Calculated properties

Fe3GaN [Cmcm] by GGA-PBEsol -> magnetic moment 0.9 Bohr magnetons per atom